[AM05] BaMgPdZn in R3m, In substituting for Mg, 1 in 8: DOS within ~0.4 eV of E_F = 0.563 states/eV per atom
[HSE06] SrPdSb in I41md, Na_Sr defect, substituted fraction x = 1/10: DOS within ~0.4 eV of E_F = 0.378 states/eV per atom
[r²SCAN] LaZrGe in P4/nmm: DOS within ~0.4 eV of E_F = 1.117 states/eV per atom
[r²SCAN+SOC] La6Sb3As2Te in C2/m: DOS within ~0.4 eV of E_F = 0.251 states/eV per atom
[HSE06] MgPd7As2Te2 in I4/mmm, neutral Te_Pd defect (6-fold site), 24-atom supercell: DOS within ~0.4 eV of E_F = 0.319 states/eV per atom
[r²SCAN] AgSO4 in P-1, neutral O vacancy (site 2 of 4), 36-atom cell: DOS within ~0.4 eV of E_F = 0.282 states/eV per atom
[r²SCAN] TaNb2CN2 in P-6m2, Zr_Nb defect (next to 3 C and 3 N), substituted fraction x = 1/16: DOS within ~0.4 eV of E_F = 0.330 states/eV per atom
[HSE06] ScPd9Ag2 in P4/mmm: DOS within ~0.4 eV of E_F = 0.609 states/eV per atom